Calculated properties

formula  symmetry  case  method  remark  result
Ti₂MoAu  P4/mmm, no. 123  neutral titanium-on-molybdenum antisite defect (Ti_Mo), periodic cell with 32 atoms  DFT (r2SCAN)  -  density of states within about 0.4 eV of the Fermi energy 0.876 states/eV per atom
TlMnAsI₆  P312, no. 149  -  DFT-PBEsol  -  formation energy per atom -0.52 eV per atom
TaPt14Cu  P4/mmm  -  hybrid DFT (HSE06)  -  stiffness matrix element C33 353.7 GPa; stiffness matrix element C44 67.70 GPa; ν_VRH 0.374
Mg₂HgS₃  Fdd2, no. 43  -  DFT-PBEsol  -  K0 58 GPa
PtNi4Cu4  I4/mmm  (110) surface, 10.7 Å film  hybrid DFT (HSE06)  -  work function 4.76 eV
Ba₂CaTaO₆  C2/m, no. 12  potassium-for-calcium substitution (K_Ca), sublattice concentration 1/4  r2SCAN+SOC  doubtful: it includes the strain energy of another functional's geometry  energy of substitution 6.47 eV
Sc₄Ru₇Ge₆  Im-3m, no. 229  silicon-for-germanium substitution (Si_Ge), sublattice concentration 1/12  DFT (r2SCAN)  -  density of states within about 0.4 eV of the Fermi energy 0.704 states/eV per atom
V3Cu2  I4/mmm  -  PET-OMat-S (machine-learned potential)  -  K0 165 GPa